Simulation summary

elpasolite cesium sodium bismuth chloride, anion: Cl, start: crystal
functional: r2SCAN
hydrolysis reaction energy ΔE for HCl generation: 1.21 eV per H₂O

TaMoCl<sub>7</sub> in P4<sub>2</sub>/mmc, anion: Cl
functional: r2SCAN+rVV10
hydrolysis reaction energy ΔE for HCl generation: -0.42 eV per H₂O

cesium hexachlorotantalate in F-43m
functional: rev-vdW-DF2
remark: the crystal is unstable
hydrolysis reaction energy ΔE for HCl generation: -0.37 eV per H₂O